{"compound": "bare RuAl(110)", "system": "surface Al atom (bonded to 6 Ru and Al, and to 2 F of the adsorbate; 0.2 Å above the adsorbate-free surface's top heavy atom) beside reacted WF6 (split into F4W (on Al and Ru) and 2 × F (on Al and Ru)), coverage 1.00 per nm²", "method": "RPBE ΔSCF on r2SCAN+rVV10 geometries", "remark": "its lab check passed, but had no case like this; its calibration, in a metal, may not carry over; other products may be lower", "core-level Al 2p3/2 binding energy (from the Fermi level, calibrated to one measured line) [eV]": 73.01}
{"compound": "electron-impact ion-pair formation from gas-phase SF4 giving SF3⁺ and F⁻", "method": "r2SCAN-D4//ωB97X-D3(BJ)", "remark": "not checked against measurements", "thermochemical threshold energy at 0 K [eV]": 9.18}
{"compound": "gaseous YHEt2", "system": "name: diethylhydridoyttrium", "method": "ωB97M-V//ωB97X-D3(BJ)", "remark": "not checked against measurements", "vertical ionization energy [eV]": 8.19, "adiabatic ionization energy (the cation is rearranged) [eV]": 7.32, "adiabatic electron affinity (the anion is rearranged) [eV]": 0.40, "anion vertical detachment energy (the anion is rearranged) [eV]": 0.75}
{"compound": "gaseous CrCp⁻", "system": "septet, anion of: (cyclopentadienyl)chromium", "method": "B2GP-PLYP-D3(BJ)//ωB97X-D3(BJ)", "remark": "the quintet is spin-contaminated, so the true gap may differ much", "electronic energy of the quintet relative to the septet [eV]": 0.48}